Q: What does r2SCAN give for TiVIrAl [F-43m]?
A: The formation energy from the elements is -0.88 eV/atom.

Task: estimate the r2SCAN result for MnFe3 [Imm2].
Answer: formation energy from the elements 0.16 eV/atom

Task: estimate the r2SCAN result for SrAuO2 [Pmma].
Answer: formation energy from the elements -1.61 eV/atom

Task: estimate the r2SCAN result for Ba2Au5In3 [P-4m2].
Answer: formation energy from the elements -0.57 eV/atom

Task: estimate the r2SCAN+U result for Na2CrCl6 [P21/c].
Answer: formation energy from the elements -1.48 eV/atom

Q: What does r2SCAN give for Ca6Pd5Pt [Cmmm]?
A: The formation energy from the elements is -0.71 eV/atom.

Task: estimate the r2SCAN+U result for LiBa2PuO6 [Fm-3m].
Answer: formation energy from the elements -2.81 eV/atom

Task: estimate the r2SCAN result for ScMg2Ag3 [P4/mmm].
Answer: formation energy from the elements -0.23 eV/atom